First-principles data

| crystal | space group | case | theory | remark | result |
|---|---|---|---|---|---|
| [Pd(H2O)4]²⁺ + NH2OH ⇌ [Pd(NH2OH)(H2O)3]²⁺ + H2O in water | - | ligand, in any protonation state: hydroxylamine | ωB97M-V/SMD//B3LYP-D4 with no outer waters | this method missed its lab check; the method's mean absolute error on like measurements is 8.1 log units | log K for binding at 25 °C 11.5; standard Gibbs energy of reaction (ΔrG°) at 25 °C -65.9 kJ/mol |
| amorphous SiO2 surface bearing 4.1 OH groups per nm² | - | reaction O-H* + SiMe2(tBu)(NMe2) → O-SiMe2(tBu)* + HNMe2 (SiMe2(tBu)(NMe2) = (tert-butyl)(dimethylamino)dimethylsilane), surface cell area 1.45 nm², p = 10 Pa | transition-state theory on HSE06-D3(BJ)//r²SCAN+rVV10 | not checked against measurements; one patch of a glass that a learned potential made; the slab has a lower form | log10 of the first-order rate constant for desorption of the gaseous product in s⁻¹ at 250 °C 13.0 |
| clean NiAl(110) slab | - | surface Ni atom (bonded to 6 Al and 4 Ni, and to O of the adsorbate; 0.2 Å below the adsorbate-free surface's top heavy atom) beside reacted CO2 (split into O (on Al and Ni) and CO (on Ni)), 1.08 nm⁻² coverage | r²SCAN+rVV10 | other products may be lower | Ni-Al bond length (min) 2.40 Å; maximum Ni–Al bond length 2.60 Å; minimum bond distance r_min(Ni–Ni) 2.67 Å; longest Ni–Ni bond length 2.93 Å; interatomic distance of the Ni-O bond (substrate to adsorbate) 1.96 Å |
| the reaction N2* → 2 N* on Si-terminated tetragonal MoSi2(112) | - | - | RPBE//rev-vdW-DF2 | not checked against measurements; the surface itself rearranges | reaction energy at infinite separation of the adsorbed species -1.10 eV |
| Hf5CuSb3 | P6_3/mcm | at the r2SCAN equilibrium geometry | DFT (r2SCAN) | - | ballistic-limit conductance per cross-sectional area, current crossing the (0001) plane 0.472 ×10¹⁵ S/m²; ballistic-limit conductance per cross-sectional area, current crossing the (10-10) plane 0.240 ×10¹⁵ S/m²; ballistic-limit conductance per cross-sectional area, current crossing the (11-20) plane 0.246 ×10¹⁵ S/m²; ballistic-limit conductance per cross-sectional area, current crossing the (10-11) plane 0.408 ×10¹⁵ S/m² |
| Pb-doped anatase TiO2 with 1 Pb substituting for Ti and 1 oxygen vacancy per 8 formula units | - | stress-free Cm phase, most stable arrangement tested, ideal anatase frame with a ≤ b | PBEsol on r²SCAN+rVV10 geometries | not checked against measurements; the anatase cell is partly reconstructed | mean Z*aa(Ti) 6.07 e; mean Born effective charge Z*bb of Ti 5.35 e; mean Z*cc(Ti) 5.37 e; mean Z*aa(Pb) 3.78 e; mean Born effective charge Z*bb of Pb 2.80 e; mean Z*cc(Pb) 3.57 e |
| near-interface O vacancy in HfO2/Si(001) | - | interface 2 (bottom Si(001) face against a-HfO2), d = 5.2 Å into the HfO2, site bonded to 3 Hf atoms | HISS | one site in one model; one charge is only metastable; the defect moves or rebonds away from this site; a nearby site is lower; a lower structure may be missing; the same calculation in HSE06 missed its lab check | (+2/+1) charge transition level above the Si VBM 2.77 eV |
| freestanding HfO2 thin film with (111) orientation and 5 cation layers derived from the R3 bulk structure | - | indexed on a 5.1 × 5.1 × 5.1 Å cell, with 4 H2O taken up on each face per 44 Å² cell, faces named by its polarization as cut | one-shot HSE06 on r²SCAN+rVV10 orbitals and geometries | not checked against measurements | energy of the parent bulk crystal relative to the bulk monoclinic (P21/c) phase 211.0 meV per cation |
| bare W(110) | - | reaction IiPr → C9H15N2* + H* (by C-H scission; IiPr = 1,3-diisopropylimidazol-2-ylidene), 1.13 nm² cell | RPBE//r²SCAN+rVV10 | r2SCAN+rVV10 missed its lab check on barriers | transition-state energy relative to the adsorbed state 0.63 eV; ΔE‡ relative to the separated reactants -0.56 eV |
| bare (111)-oriented iridium surface | - | Si atom (in C4H10NSi; bonded to N, and to 3 Ir of the surface) of reacted SiH3(NEt2) (split into C4H10NSi (on Ir) and 3 × H (on Ir)), 0.98 nm⁻² coverage | RPBE ΔSCF on r²SCAN+rVV10 geometries | its lab check passed, but had no case like this; other products may be lower | binding energy Eb of the silicon 2p3/2 level with respect to the Fermi energy after calibration to one experimental line 99.77 eV |
| amorphous Al2O3 with 7.2 OH per nm² | - | reaction O-H* + Mo(cht)(CO)3 → O-Mo(CO)3(cht·H)* (Mo(cht)(CO)3 = tricarbonyl(cycloheptatriene)molybdenum), 1.11 nm² cell, gas at 10 Pa | transition-state theory on rev-vdW-DF2//r²SCAN+rVV10 | this method missed its lab check on sticking probabilities; a lower path may exist; one patch of a glass that a learned potential made; the slab has a lower form; with estimated vibrations | log10[k(250 °C)/s⁻¹] for the adsorbed precursor state reacting 0.3 |
| H3PO4-mediated Si–N bond cleavage in the Si(NHSiH3)2F-NHSiH3 cluster model of SiN_x in water | - | 3 additional explicit H₂O, etchant at 1 mol L⁻¹, associative reaction path | LC-ωPBE-D3(BJ)/SMD//B3LYP-D4 | this method missed its lab check | Gibbs free energy of TS3 (Si-N bond cleavage) relative to the separated reactants at 25 °C 12.3 kJ/mol; ΔG of the product complex vs. separated reactants (25 °C) -31.2 kJ/mol |
| CHCCHCCHCHO adsorbed on Ru(0001) | - | - | detailed balance with unit sticking on optB88-vdW//rev-vdW-DF2 | the same calculation in rev-vdW-DF2 missed its lab check on binding energies | log10 of the desorption rate constant in s⁻¹ at 200 °C -42.6; log10 of the desorption rate constant in s⁻¹ at 300 °C -31.5; log10 of the desorption rate constant in s⁻¹ at 400 °C -23.6 |
| hydrolytic Si–N scission by H3O⁺(aq) in SiH2(NH2)-NHSiH3 (H-rich nitride/polysilazane cluster model) | - | 3 additional explicit H₂O, etchant at 1 mol L⁻¹, associative reaction path | ωB97M-V/C-PCM//B3LYP-D4 | this method missed its lab check; the change with temperature is unreliable; probably overstates the barrier, as another protonated group would leave first; rough, as its top isn't a saddle; ωB97M-V's Si-N barriers are far below those from measured etch rates | per-bond log10 TST rate (rate in s⁻¹) for 1 M etchant at T = 80 °C 9.2; per-bond log10 TST rate (rate in s⁻¹) for 1 M etchant at T = 160 °C 9.9 |
| product complex (PC) for the ligand exchange HfI4(g) + Si2H6(g) → HfHI3(g) + SiH3SiH2I(g) | - | calculated as a singlet | r²SCAN-D4//ωB97X-D3(BJ) | not checked against measurements | enthalpy minus the summed enthalpies of the isolated reactants, all at 298 K 79.3 kJ/mol |
| amorphous TiO2 with 4.1 OH per nm² | - | reaction O-H* + Mo(NMe2)4 → O-Mo(NMe2)3* + HNMe2 (Mo(NMe2)4 = tetrakis(dimethylamido)molybdenum), 1.46 nm² cell | optB88-vdW//r²SCAN+rVV10 | r2SCAN+rVV10 missed its lab check on barriers; a lower path may exist; an electron probably moves on adsorption; one patch of a glass that a learned potential made | transition-state energy relative to the adsorbed state 0.50 eV |
| reaction MoCp2Cl2* + B* → MoCp2Cl* + BCl* on Mo(110) | - | - | r²SCAN+rVV10//rev-vdW-DF2 | this method puts whole depositions too far uphill | reaction energy at infinite separation of the adsorbed species -2.59 eV |
| F interstitial in amorphous In-Zn-O (In:Zn = 2:1) | - | fluoride site in the -1 state, F bound to 2 In (2.08, 2.12 Å), EF at the CB edge, ref. ½F2 | HSE06 (relaxed in HSE06) | a learned potential made the glass; not checked against measurements; one site in one model | E_form, charge state -1 -3.19 eV |
| [VOF(H2O)4]⁺(aq) | - | six-coordinate octahedral, total spin 1/2 | ωB97M-V/SMD//B3LYP-D4 with 12 explicit outer waters | - | net IAO charge on the outer-sphere waters 0.50 e |
| half-cell reaction [WO2(OH)(H2O)3]⁺ + H⁺ + e⁻ → [WO(OH)2(H2O)3]⁺ in water | - | - | ωB97M-V/C-PCM//B3LYP-D4 with no outer waters | the same calculation in ωB97M-V/SMD missed its lab check | E⁰ vs. standard hydrogen electrode -0.17 V |
| Pca2₁ HfO2 with 6.25% Ta on cation sites and 3.12% N on anion sites | - | fully relaxed, single Hf30Ta2O62N2 SQS | DFT-PBEsol | not checked against measurements | mean optical dielectric constant 5.33 |
| gaseous RhF3 | - | 10 Pa in 100 Pa of N2 | unimolecular rate theory on ωB97M-V//PBE0-D3(BJ) | this method missed its lab check on main-group rates; unsure, as CCSD(T) disagrees | common logarithm of the upper bound to the total one-step unimolecular thermal decomposition rate in s⁻¹ at 100 °C -19.6; common logarithm of the upper bound to the total one-step unimolecular thermal decomposition rate in s⁻¹ at 200 °C -13.1; common logarithm of the upper bound to the total one-step unimolecular thermal decomposition rate in s⁻¹ at 300 °C -8.8; common logarithm of the upper bound to the total one-step unimolecular thermal decomposition rate in s⁻¹ at 400 °C -5.9; temperature giving an upper bound of 0.01 s⁻¹ on the total first-order rate constant for one-step unimolecular decomposition 615 °C |
| oxidation of the In–P bond in the InP cluster model InCl2(H2O)-PH2 by Br2 in aqueous solution | - | 3 extra explicit H2O, [etchant] = 1 M, multistep oxidation pathway | ωB97M-V/SMD//B3LYP-D4 | this method missed its lab check; the change with temperature is unreliable; rough, as its top isn't a saddle; the metal has fewer neighbors than in many solids, so may react far more easily than its film; the metal may hold too few waters; ωB97M-V's barriers on metals are below measured ones | largest free energy barrier at 80 °C measured from the reactants or any preceding minimum 35.4 kJ/mol; per-bond log10 TST rate (rate in s⁻¹) for 1 M etchant at T = 80 °C 7.6 |
| InGaZnO4 | P2/m | Li on Zn's site, Ga and Zn ordered in rows, charge -1, atom: Zn with 5 O at 1.96 to 2.25 Å, 3.2 Å from the defect | HSE06 ΔSCF on r²SCAN geometries | such values missed their lab check, which had only other elements | ΔBE(Zn 2p) vs. defect-free bulk -0.46 eV |